Simulation summary

When Ta2CoAl3 in R-3m, rhombohedral is calculated with r²SCAN, the logarithmic derivative of the magnetic moment with respect to volume is 2.11 and the bulk modulus B is 179 GPa.

We ran r²SCAN on Cr2IrN in R3m and found that its logarithmic derivative of the magnetic moment with respect to volume is 1.69 and its bulk modulus B is 228 GPa.

We ran r²SCAN on TiW in Fd-3m and found that its logarithmic derivative of the magnetic moment with respect to volume is 9.49 and its bulk modulus B is 181 GPa.

When Zr2VPdN in P4/mmm, tetragonal is calculated with r²SCAN, the logarithmic derivative of the magnetic moment with respect to volume is 1.38 and the bulk modulus B is 175 GPa.